Simulation summary

Ni dissolved interstitially in a-SiCN:H with 21% H, charge -1, mean over cells' lowest sites
functional: r²SCAN
remark: this method missed its lab check; the glass is a bond-switching model; the guest binds to a flaw of the glass in some cells
separation of the nickel atom from its closest neighbor: 1.90 Å